DFT results

Calculations on ordered Hg0.5Zn0.5As2 in P41 with r2SCAN+rVV10 yield a net spin moment of 0.00 μB/atom.